Ca1 Cl6 K1 V1 (space group P3̄1c, No. 163) by r2SCAN+U+rVV10 => V–Cl nearest-neighbor distance 2.40 Å, Ca–Cl nearest-neighbor distance 2.72 Å, K–Cl nearest-neighbor distance 3.07 Å